Calculated properties

When Cl substituting for O in MgCr2O4 (space group I41/amd) (1 in 16) is calculated with DFT (r2SCAN), the lattice parameter a is 5.999 Å, the unit-cell parameter c is 8.368 Å, the mean distance between the dopant and its 4 nearest neighbours is 2.367 Å and the volume change per atom is 4.111 %.
When the (010) surface of ordered Ba3Si0.5Ge0.5I2 (space group Fdd2) (t_film = 10.7 Å) is calculated with DFT (PBE), the conduction band minimum below the vacuum level is 2.23 eV.